DFT results

Within r²SCAN+rVV10, Pd2RhTe6 in C2/m is found to have an interband ε2 at 3 eV of 13 and an interband ε2 at 5 eV of 4.7.
FrCr5Se8 in C2/m was studied in r²SCAN shifted to the HSE06 gap, where its theoretical optical absorption onset relative to Eg equals 0.34 eV, its photon energy at which the direct absorption coefficient reaches 10 μm⁻¹ equals 1.39 eV, its 589 nm absorption coefficient due to k-conserving transitions equals 29 per μm and its ideal solar cell efficiency for a 0.5 μm thick absorber with direct absorption only equals 21.3 %.